Computed values

formula  symmetry  functional  theoretical electronic band gap [eV]
NbSi15B8P8  C2  r²SCANh  0.85